formula & space group & functional & remark & result \\
\hline
VW2Pt8 & C2/m & r2SCAN & - & plasma frequency 2.24 eV; rms Fermi velocity 1.78 ×10⁵ m/s; resistivity times mean free path 19.7 ×10⁻¹⁶ Ω m²; lowest plasma frequency 1.92 eV; highest plasma frequency 2.54 eV; resistivity times mean free path along best axis 15.6 ×10⁻¹⁶ Ω m² \\
WRh2Pd4 & C2/m & r2SCAN & - & electrons per atom (filled shells, W 5d) 4.6; band centre from the Fermi level (filled shells, W 5d) -3.44 eV; electrons per atom (filled shells, Rh 4d) 8.2; band centre from the Fermi level (filled shells, Rh 4d) -2.85 eV; electrons per atom (filled shells, Pd 4d) 9.2; band centre from the Fermi level (filled shells, Pd 4d) -3.19 eV \\
Pr6N3S4Br & Pnma & r²SCAN shifted to the HSE06 gap & - & refractive index at 589 nm (along a) 2.65; refractive index at 589 nm (along b) 2.63; refractive index at 589 nm (along c) 2.69 \\
TiPd5Cu4 & P4/mmm & r2SCAN & - & mean Bader basin volume (Ti) 9.2 Å³; mean Bader basin volume (Pd) 16.5 Å³; mean Bader basin volume (Cu) 11.3 Å³ \\
Na3NiGa2O6 & C2/m & r²SCAN+U shifted to the HSE06 gap & - & theoretical onset above band gap 0.06 eV; onset of direct absorption at 10 per μm 3.32 eV; direct absorption at 589 nm 0.00 per μm; efficiency of an ideal solar cell 0.5 μm thick by direct absorption 5.3 % \\
CsAuSiS3 & C2/m & r²SCAN+rVV10 & - & volume 28 Å³ per atom \\
Na2CdBr2Cl2 & Cmmm & r²SCAN + spin-orbit coupling & - & valence spin splitting 0.00 meV; valence spin splitting coefficient α 0.00 eV Å; conduction spin splitting 0.00 meV; conduction spin splitting coefficient α 0.00 eV Å \\
HfVO4 & P2/c & HSE06 & - & theoretical least direct gap 2.94 eV; theoretical band gap with spin-orbit coupling 2.79 eV \\
CsRbHfF6 & P-31c & r2SCAN & - & mean Bader charge (Cs) 0.95 e; mean Bader charge (Rb) 0.93 e; mean Bader charge (Hf) 2.89 e; mean Bader charge (F) -0.79 e \\
Zr2Se2S & C2/c & r2SCAN & - & interband ε2 (0.5 eV) 21; interband ε2 (0.75 eV) 24; interband ε2 (1 eV) 24; interband ε2 (1.25 eV) 9.9; interband ε2 (1.5 eV) 5.1; interband ε2 (2 eV) 6.1 \\
Ca3InH2 & Cmcm & r2SCAN & - & volume 23 Å³ per atom \\
SrRhAgAs & P4/nmm & r2SCAN & - & electrons per atom (filled shells, Rh 4d) 8.2; band centre from the Fermi level (filled shells, Rh 4d) -3.28 eV; electrons per atom (filled shells, Ag 4d) 9.9; band centre from the Fermi level (filled shells, Ag 4d) -4.76 eV; electrons per atom (filled shells, As 4s) 1.7; band centre from the Fermi level (filled shells, As 4s) -11.98 eV \\
LaVOSe2 & C2/m & HSE06 & - & mean electron effective mass 3.20 electron masses \\
HfTaNiSi2 & C2/m & r2SCAN & - & bulk modulus 202 GPa \\
CeInTe2 & R-3m & r²SCAN+rVV10 & - & hole mass (in the ab plane) 0.39 m_e; hole mass (along c) 0.28 m_e \\
ScHfTi2Sb2 & I4mm & r2SCAN & - & sizes of spin moments (with spin-orbit coupling, Ti) 0.76 μB \\
DyBi & Fm-3m & r²SCAN+rVV10 & - & interband ε2 (0.5 eV) 7.6; interband ε2 (0.75 eV) 2.2; interband ε2 (1 eV) 12; interband ε2 (1.25 eV) 16; interband ε2 (1.5 eV) 14; interband ε2 (2 eV) 13 \\
Co2Zn11 & I-43m & r2SCAN & - & states at the Fermi level per eV per atom of its element (Co 3d) 0.96; states at the Fermi level per eV per atom of its element (Zn 3d) 0.005 \\
BiSn4Te2Se & P2/m & r²SCAN+rVV10 & - & mean interband ε2 from 800 to 2500 nm 44 \\
Tl3Pb2NpSe6 & C2/m & r²SCAN+rVV10 & - & energy above hull 21 meV/atom; cohesive energy 3.67 eV/atom; density 8.08 g/cm³; formation energy with spin-orbit coupling -0.735 eV/atom \\
TlCd2F5 & Cmcm & r2SCAN & - & volume 17 Å³ per atom \\
Pr3Au3Bi4 & I-43d & r²SCAN+rVV10 & 4f levels left out & gap slope with pressure 24.2 meV/GPa; theoretical gap slope with log volume -1.87 eV; theoretical least direct gap slope with log volume -1.44 eV; hydrostatic bulk modulus 77.3 GPa \\
Y6Ga2S3 & C2/m & r2SCAN & - & colour CIELAB (L*) 70; colour CIELAB (a*) 1; colour CIELAB (b*) 6; colour CIELAB (C*) 7 \\
Be4Te3Se & P-4m2 & HSE06 & - & theoretical band gap 2.6 eV \\
Tl2InVBr6 & P-1 & r²SCAN+U+rVV10 shifted to the HSE06 gap & - & refractive index at long wavelengths 2.29; electronic permittivity 5.24; refractive index at 589 nm 2.12; birefringence at long wavelengths 0.169; birefringence at 589 nm 0.459; onset of direct absorption at 1 per μm 1.54 eV \\
CsLiHgS2 & Cmme & r²SCAN+rVV10 & - & mean Bader basin volume (Cs) 36.9 Å³; mean Bader basin volume (Li) 3.7 Å³; mean Bader basin volume (Hg) 25.3 Å³; mean Bader basin volume (S) 34.3 Å³ \\
Y2AuGe & Amm2 & r2SCAN & - & formation energy -1.0 eV per atom \\
Nb3Ag & Cmmm & r2SCAN & - & nearest neighbours (Ag–Ag) 2.78 Å; nearest neighbours (Nb–Nb) 2.78 Å \\
Na3AlCr2Se6 & C2/m & HSE06 & - & theoretical band gap 1.8 eV \\
RbFeIrO6 & C2 & r²SCAN+U & - & mean Bader basin volume (Rb) 27.1 Å³; mean Bader basin volume (Fe) 7.1 Å³; mean Bader basin volume (Ir) 10.5 Å³; mean Bader basin volume (O) 15.3 Å³ \\
Zr3BrCl7 & P3m1 & r²SCAN+rVV10 & - & net magnetic moment 0.0 μB per atom \\
Ba2InSi & Amm2 & r2SCAN & - & bulk modulus 26 GPa \\